Simulation summary

Ag2Te in P2_12_12_1; r²SCAN+rVV10, quasi-harmonic to first order; direction-averaged linear expansion coefficient αL(300 K) computed with the r2SCAN functional: 18.4 ×10⁻⁶ K⁻¹; thermodynamic Gruneisen parameter γth at T = 300 K from the r2SCAN meta-GGA: 1.89
B2O3 in Cc; r²SCAN, quasi-harmonic to first order; direction-averaged linear expansion coefficient αL(300 K) computed with the r2SCAN functional: 29.4 ×10⁻⁶ K⁻¹; thermodynamic Gruneisen parameter γth at T = 300 K from the r2SCAN meta-GGA: 0.65 [experimental value: B2O3 (amorphous): Grüneisen parameter = 0.35 (293 K); B2O3 (amorphous, boron oxide glass): linear thermal expansion coefficient = 15 10⁻⁶/K (273 to 373 K)]